monoclinic copper silver oxide (Cu3AgO4) (P2) by HSE06 (remark: doubtful: it includes the strain energy of another functional's geometry) -> energy relative to the Fmmm ordering 42.43 meV/atom